First-principles data

compound  space group  functional  volume [Å³ per atom]
orthorhombic CoLi$_{4}$N$_{2}$  Immm  r2SCAN+rVV10  12.4